First-principles data

Task: estimate the transition-state theory on rev-vdW-DF2//r2SCAN+rVV10 result for the reaction O-H* + Mo(NMe2)4 → O-Mo(NMe2)3* + HNMe2 (with further changes of bonds; Mo(NMe2)4 = tetrakis(dimethylamido)molybdenum) on amorphous Ta2O5 with 4.7 OH per nm² (1.27 nm² cell, gas at 10 Pa) (remark: this method missed its lab check on sticking probabilities; a spin crossing wasn't calculated; one patch of a glass that a learned potential made; the path was followed in a higher electronic state; the slab has a lower form; with estimated vibrations).
Answer: activation energy of the reaction from the adsorbed state, from the local Arrhenius slope at 250 °C 0.92 eV, log10[k(250 °C)/s⁻¹] for the adsorbed precursor state reacting 10.3 and decadic logarithm of the reaction probability per incident molecule at 250 °C -3.1

Q: What does r2SCAN+rVV10 give for the reaction RuO4 → RuO4* (between the inhibitors) at a full inhibitor layer of 1,2,4-triazole (bound by triazole → C2H2N3* + ½ H2; 5.4 per nm²) on Cu(111) (clean surface) (slab cell with a surface area of 1.48 nm²) (remark: not checked against measurements; the inhibitors move aside, over an unknown barrier; the top may be a constrained point on the way into the layer)?
A: The transition-state energy referenced to the reactants at infinite separation is -0.27 eV and the barrier height measured from the adsorbed state is 0.21 eV.

Task: estimate the r2SCAN+rVV10//rev-vdW-DF2 result for the reaction IrO(MeCp)* → Ir(MeCp)* + O* on Ir(211) (remark: the same calculation in rev-vdW-DF2 missed its lab check).
Answer: E<sub>a</sub> from the adsorbed reactant 0.40 eV

Q: What does r2SCAN+rVV10 give for an O atom (bonded to C and Hf; accepting an H bond from O; one of 3 alike) of intact adsorbed Hf(OMe)4 on hydroxylated α-Al<sub>2</sub>O<sub>3</sub>(0001) (15.3 bridging OH/nm²) (surface coverage 0.73 nm⁻²)?
A: The d_O-C is 1.40 Å, the d_O-Hf is 2.01 Å, the d(H···A) of the H-bond accepted from O is 1.53 Å and the height h above the top non-H atom of the adsorbate-free slab is 2.2 Å.

Q: What does r²SCAN give for Cu impurity at the bcc Mo Σ7 (321)[-111] symmetric tilt GB (solute at the Mo site with the most free volume, 1 atom per 0.93 nm²) (remark: this method missed its lab check)?
A: The dopant or impurity segregation energy, bulk Mo substitutional site as zero (negative if trapped) is -0.09 eV.

Task: estimate the ωB97X-D3(BJ) result for the transition state of the gas-phase silylation Al(CH3CH(CH3)O)(CH3)2 + SiH4 → Al(SiH3)(CH3)2 + CH3CH(CH3)OH (along the singlet reaction coordinate).
Answer: r_Al–O (breaking bond) 1.85 Å, Al-O Mayer bond order (breaking bond) 0.67, r_H–Si (breaking bond) 1.89 Å, H-Si Mayer bond order (breaking bond) 0.43, Al···Si separation in the nascent bond 2.67 Å and Mayer bond index for the forming Al-Si bond 0.43

Q: What does HSE give for a C atom (bonded to 1 C at 1.69 Å and 3 Si at 1.91 to 1.96 Å; bonded to the added C; 6.3 Å into the 4H-SiC from the interface at the Si face (0001) of 4H-SiC) at C on Si's site (charge 0; 5.8 Å into the 4H-SiC from the interface at the Si face (0001) of 4H-SiC) in a stack of nitrided SiO2 on the polar faces of 4H-SiC (remark: one small model of the interface)?
A: The IAO-derived net atomic charge q(C) in the ground state is -0.78 e.

Task: estimate the HISS result for a Si dangling bond (backed by two Si and one O) with B in place of the Si near the interface of HfO2/SiO2 on Si(001) (0.6 Å into the Si from interface 1, the upper (001) face of Si against SiO2) (remark: one site in one model; shallow levels aren't counted).
Answer: stable charge state throughout the Si band gap 0.00 e

Q: What does r2SCAN+rVV10 with PBEsol's Born charges and ε∞ give for rutile-structured TiO<sub>2</sub> with Ti-site co-substitution of 1 Dy and 1 Ta per 8-f.u. supercell (lowest-energy ordering found, stress-free Cm structure, ideal rutile setting with a ≤ b, clamped single-domain response at 0 K) (remark: this method missed its lab check; the cell is polar, so this may be a frozen ferroelectric's response; undoped rutile TiO2 comes out much too soft)?
A: The dielectric constant along b between fields of ±1 MV/cm is 126, the polarization change ΔP along b under a field of 1 MV/cm applied in the stiffer sense is 10.62 μC/cm², the stored energy density at 1 MV/cm along the b axis for the stiffer field polarity is 4.80 J/cm³, the b-axis polarization induced by a 1 MV/cm field of the softer polarity is 11.51 μC/cm² and the stored energy density U under an electric field of 1 MV/cm in the more polarizable sense along b is 4.95 J/cm³.

Task: estimate the r2SCAN+rVV10 result for the reaction Zr-O + H2O → Zr-OH + H-O of one molecule with one Zr-O bond in ZrSiO<sub>4</sub> glass (single typical site, bond length 1.99 Å, target Zr coordination: 8 O, leaving O coordination: 1 Si and 1 Zr, angle to the bond at O: 160°) (remark: barely checked against measurements; a learned potential made the glass; other bonds change too; probably about 0.2 eV too low, to judge by coupled cluster on molecules; the search is unsure in glasses with a metal; the attacked bond doesn't fully break; a higher saddle may lie on the way).
Answer: E(TS) − E(free molecule) − E(empty glass) 1.52 eV

Task: estimate the r2SCAN on r2SCAN+rVV10 geometries result for a Si atom (in C3H9Si; bonded to 3 C, and to O of the surface) of reacted SiMe3Cl (split into C3H9Si (on O) and Cl (on Hf)) on surface-hydroxylated m-HfO<sub>2</sub>(-111) (2.3 OH_t and 2.3 OH_br per nm²) (surface coverage 0.76 nm⁻²) (remark: other products may be lower).
Answer: atoms-in-molecules (AIM) charge on Si in the ground state 2.88 e, Si Bader charge (core-hole state, incl. hole charge) 2.13 e and Bader electrons gained by the adsorbate upon core-hole creation (overestimates the charge transfer) 0.23

Task: estimate the binary-encounter-Bethe (BEB) theory on Hartree-Fock orbitals with an ωB97M-V threshold result for gaseous AsCl2(SH) (name: dichloro(sulfanyl)arsine) (remark: not checked against measurements).
Answer: total electron-impact ionization cross section at 12 eV 0.462 Å², total electron-impact ionization cross section at 15 eV 2.02 Å², total electron-impact ionization cross section at 20 eV 5.41 Å², total electron-impact ionization cross section at 30 eV 9.71 Å², total electron-impact ionization cross section at 50 eV 12.9 Å² and total electron-impact ionization cross section at 70 eV 13.3 Å²

Q: What does r2SCAN + T-matrix and Boltzmann transport give for Si-site Pt in beta-silicon nitride in P6<sub>3</sub>/m, #176 (q = -4, Pt relaxed off-site, no electron–phonon scattering, defect density 1e20 cm⁻³) (remark: this method missed its lab check on dopants that give free carriers; the defect's scattering is probably a little low; this method makes the pure crystal's conductivity far too high)?
A: The mean phonon-defect scattering rate τ⁻¹ at 2 THz from the force-constant perturbation V<sub>K</sub> alone is 1.2 ns⁻¹, the mean phonon-defect scattering rate τ⁻¹ at 3 THz from the force-constant perturbation V<sub>K</sub> alone is 11 ns⁻¹, the mean phonon-defect scattering rate τ⁻¹ at 4 THz from the force-constant perturbation V<sub>K</sub> alone is 28 ns⁻¹, the mean phonon-defect scattering rate τ⁻¹ at 6 THz from the force-constant perturbation V<sub>K</sub> alone is 230 ns⁻¹, the mean phonon-defect scattering rate τ⁻¹ at 8 THz from the force-constant perturbation V<sub>K</sub> alone is 240 ns⁻¹ and the mean phonon-defect scattering rate τ⁻¹ at 12 THz from the force-constant perturbation V<sub>K</sub> alone is 240 ns⁻¹.

Task: estimate the RPBE result for Ni migration along the Σ5 (210)[001] symmetric tilt grain boundary in fcc Al (remark: the same calculation in r2SCAN missed its lab check).
Answer: migration energy of the substitutional nickel–aluminum vacancy complex along [001] 0.79 eV, migration energy of the substitutional nickel–aluminum vacancy complex along [1-20] 0.93 eV, activation energy for migration of the Ni interstitial or interstitialcy along [001] 0.95 eV and activation energy for migration of the Ni interstitial or interstitialcy along [1-20] 1.04 eV

Q: What does r2SCAN+rVV10 give for one Mo adatom on free-standing monolayer 1T-PtSe<sub>2</sub> with one Pt vacancy (at the highest point of the minimum-energy path through the sheet)?
A: The z − z<sub>mid</sub>, with z<sub>mid</sub> the mid-plane of the sheet is 2.29 Å, the atoms-in-molecules (AIM) charge on Mo is 0.98 e, the m<sub>Hirshfeld</sub>(Mo) is 2.66 μB, the M<sub>tot</sub> is 4 μB, the nearest-neighbour Mo–Se distance is 2.41 Å and the nearest-neighbour Mo–Pt distance is 2.60 Å.

Task: estimate the ωB97M-V//ωB97X-D3(BJ) result for the reaction Rh(NH<sub>3</sub>)(g) + e⁻ → Rh(g) + NH<sub>3</sub>⁺(g) + 2e⁻ (remark: not checked against measurements; a ground state's spin is unsure; an atom's spin-orbit lowering may be too small).
Answer: minimum energy thermochemically required for the reaction at 0 K 11.16 eV

Task: estimate the ωB97M-V//ωB97X-D3(BJ) result for the dissociation of AuCl<sub>2</sub>⁻ into AuCl⁻ and Cl in the gas phase (remark: not checked against measurements).
Answer: dissociation energy (T = 0 K) 4.88 eV

Q: What does transition-state theory on PBE0-D3(BJ) give for the gas-phase reaction AlMe2(OiPr) + HF → AlMe2F + iPrOH (remark: not checked against measurements; the reactants first form a complex; the barrier from the reactants' complex may be much higher)?
A: The common logarithm of the pseudo-unimolecular rate constant in s⁻¹ at 300 °C with the co-reactant at 100 Pa is 6.3 and the common logarithm of the pseudo-unimolecular rate constant in s⁻¹ at 400 °C with the co-reactant at 100 Pa is 5.8.

Task: estimate the r2SCAN ΔSCF on r2SCAN+rVV10 geometries result for a Si atom (bonded to N and 3 C) of intact adsorbed trimethyl(pyrrolidino)silane on bare Ru(0001) (coverage 0.99 per nm²) (remark: not checked against measurements; the hole is probably overscreened in this small cell).
Answer: core-level Si 2p3/2 binding-energy shift (relative to Si bonded to N and 3 C in gaseous SiMe3(NC4H8), after adding the adsorbate-free surface's work function) 0.46 eV and final-state (screening) part of the Si 2p3/2 shift (relative to Si bonded to N and 3 C in gaseous SiMe3(NC4H8), after adding the adsorbate-free surface's work function) -1.81 eV

Task: estimate the DFT-LDA result for wurtzite-structure GaN containing 16.7 at.% calcium and 16.7 at.% zirconium relative to total cations (stress-free, Ga<sub>32</sub>Ca<sub>8</sub>Zr<sub>8</sub>N<sub>48</sub> SQS supercell, one configuration, monodomain) (remark: the same calculation in r2SCAN+rVV10 missed its lab check).
Answer: d<sub>33</sub> 14.5 pm/V, d<sub>31</sub> -6.3 pm/V, d<sub>15</sub> -5.3 pm/V and piezoelectric strain coefficient d33,f of a laterally clamped film, along c 7.57 pm/V

Q: What does r2SCAN+rVV10 give for HfCp(NMe2)3 adsorbed on amorphous Si2N2O with 1.7 NH2, 3.4 OH and 3.4 NH per nm² (intact molecule, surface coverage 0.85 nm^-2) (remark: one small patch, and a learned potential made the glass; the surface is metastable, as it has a lower form)?
A: The surface deformation energy is 0.03 eV, the energy cost of distorting the adsorbate from its free geometry to its adsorbed geometry is 0.07 eV, the adsorbate-surface interaction energy E<sub>int</sub> at the adsorbed geometry is -1.05 eV and the nonlocal dispersion contribution to the adsorption energy is -0.66 eV.

Q: What does r2SCAN+rVV10//rev-vdW-DF2 give for the reaction cyclo[C(CH2CH3)(SiH2)CHCHCHCH]* → (EtCp)* + SiH2* on Ni/Si-terminated NiSi(010) (axes b < a < c) (remark: not checked against measurements)?
A: The ΔE<sub>rxn</sub> (species adsorbed separately) is -0.64 eV.

Task: estimate the DFT-LDA result for the perovskite phase of SrTiO<sub>3</sub> ((110)-oriented film under -1% biaxial strain, space group C2/m, pseudocubic setting with a ≤ b) (remark: not checked against measurements; functionals disagree on whether it's polar; omits the quantum motion that keeps real SrTiO3 non-polar).
Answer: polarization estimated from nominal ionic charges 0.0 μC/cm²

Q: What does DD-PBE0 on r2SCAN+rVV10 geometries give for rutile-structured TiO<sub>2</sub> with 2 gallium substituted for titanium and 1 missing oxygen atom per 8 formula units (most stable configuration found, (001)-oriented film, 0% in-plane biaxial strain, Cm symmetry) (remark: not checked against measurements)?
A: The calculated band gap is 3.5 eV.

Q: What does one-shot HSE06 on r2SCAN+rVV10 orbitals and geometries give for a free-standing (0001) film of 9 cation layers cut from layered hexagonal (P63/mmc) AlN (clean slab, indexed to a 3.3 × 3.3 × 4.1 Å bulk cell) (remark: not checked against measurements)?
A: The surface energy σ (mean of both faces) is 0.9 J m-2, the excess energy over wurtzite bulk (P63mc) is 342.3 meV per cation and the energy of the crystal that it was cut from relative to the bulk wurtzite (P63mc) phase is 227.3 meV per cation.

Q: What does HSE give for the vacancy–vacancy complex (V<sub>O</sub>–V<sub>O</sub>) in quartz (silica) in P3<sub>2</sub>21, #154 (charge -1, spin 1/2, about C2 symmetry, nucleus: O with 2 Si at 1.61 Å, 3.67 Å from the atom with the most spin, mean of 2 alike)?
A: The PAW-sphere p spin population of the atom is 0.002 electrons.

Q: What does ωB97M-V//ωB97X-D3(BJ) give for gaseous Zr(NH2)2(NMe2) (name: diamido(dimethylamido)zirconium)?
A: The Zr 4d character of the added electron's orbital in the geometry-optimised anion is 46 %, the Zr 5s character of the added electron's orbital in the geometry-optimised anion is 40 %, the share of the attached electron's orbital in the relaxed anion not accounted for by the isolated atoms' occupied shells is 10 % and the r<sub>rms</sub> (added-electron orbital, anion at its optimized geometry) is 2.5 Å.

Task: estimate the ωB97M-V//ωB97X-D3(BJ) result for the gas-phase abstraction reaction of H atoms with MoO<sub>2</sub>Cl<sub>2</sub> to give MoO<sub>2</sub>Cl and HCl (remark: this method missed its lab check on transition metals' reaction enthalpies).
Answer: ΔH of reaction at 298 K -31.5 kJ/mol, Δ<sub>r</sub>G(100 °C, 1 bar) -52.3 kJ/mol, Δ<sub>r</sub>G(200 °C, 1 bar) -57.5 kJ/mol, Δ<sub>r</sub>G(300 °C, 1 bar) -62.3 kJ/mol and Δ<sub>r</sub>G(400 °C, 1 bar) -66.9 kJ/mol

Task: estimate the r2SCAN+rVV10 result for polar orthorhombic (Pca21) Hf0.5Zr0.5O2 with Al on 6.25% of the cation sites, compensating vacancies on 1.56% of the O sites and uncompensated vacancies on 3.12% of the O sites (stress-free, one quasi-random Hf15Zr15Al2O61 cell, uniform polarization reversal with oxygen crossing the cation planes, through Pbcm).
Answer: transition-state cell volume normalised by the number of cation sites 32.15 Å^3 and calculated band gap (at the transition state) 1.2 eV

Task: estimate the rev-vdW-DF2 result for CH3C(CH)(CH3)N adsorbed on Si-terminated hexagonal MoSi2(10-11) (remark: this method missed its lab check).
Answer: E<sub>form</sub> (ref. CH<sub>4</sub>(g), NH<sub>3</sub>(g), H<sub>2</sub>(g)) 2.50 eV

Task: estimate the transition-state theory on r2SCAN+rVV10 (no better than guessing on published processes) result for the initial uptake of TiBr4 with no inhibitor on bare Cu(111) vs. methylated amorphous SiO<sub>2</sub> standing in for SiOCH, σ(Si-CH<sub>3</sub>) = 2.8 nm⁻², σ(OH) = 1.4 nm⁻² (10 Pa precursor partial pressure) (remark: this method missed its lab check on sticking probabilities; first steps on ideal surfaces, not a film's selectivity; one patch of a glass that a learned potential made; the slab may have a lower form; this approach missed its lab check on selectivity; uptake on Cu(111) is rough).
Answer: log10(R_Cu(111)/R_SiOCH) for uptake at 250 °C 4.0

Q: What does ωB97M-V//ωB97X-D3(BJ) give for SO<sub>2</sub>Cl<sub>2</sub>⁺ → Cl⁺ + SO<sub>2</sub>Cl in the gas phase (remark: not checked against measurements)?
A: The dissociation energy (T = 0 K) is 3.73 eV.